DFT results

compound & symmetry & system & functional & result \\
\hline
HfZrN2 & P4/mmm, #123 & -1.5% [110] uniaxial strain, lateral dimensions fixed & PBE & average nearest-neighbour interatomic distance 2.250 Å; minimum first-shell distance around N 2.250 Å; longest N bond length in the first coordination shell 2.284 Å \\
Ta2O5 & Pmm2 & -1.2% uniaxial strain along [010] & PET-OMat-S (machine-learned potential) & total energy per atom referenced to zero strain 1.213 meV atom⁻¹; σ (uniaxial, tension positive) -2.551 GPa \\